Calculated properties

| Crystal | Symmetry | System | Method | Result |
|---|---|---|---|---|
| LiAsTeO6 | P312 | - | r2SCAN meta-GGA | net moment 0.00 μB per atom |
| MgGe(BO3)2 | R-3 | compare: mixture | RPBE against the same mixture relaxed again | energy in RPBE above the mixture of its competing phases 25 meV per atom |
| ZrTe | P-6m2 | (11-20) surface | r2SCAN meta-GGA | work function 3.65 eV |
| Ti2Mo6Al | P-3m1 | - | r2SCAN meta-GGA | energy of formation -0.13 eV per atom |
| Ca23HgSb8(BO3)8 | P3 | - | r²SCANh | calculated band gap with spin-orbit coupling 1.11 eV; density 3.63 g/cm³; energy above competing phases 13 meV/atom |
| Ag2CuTaS4 | P-42m | - | r2SCAN meta-GGA | density 4.82 g/cm³; energy above competing phases -11 meV/atom; cohesive energy 4.31 eV/atom |
| Sc4KAs3Te2 | R-3m | - | r2SCAN meta-GGA | surface energy of the lowest termination of the easiest face 0.61 J/m²; work function of the lowest termination of the easiest face 1.24 eV |
| titanium oxide Ti17O32 | I-4m2 | - | r2SCAN meta-GGA | density 3.93 g/cm³; energy above competing phases 24 meV/atom; cohesive energy 6.75 eV/atom; states at Fermi level 0.13 per eV per atom |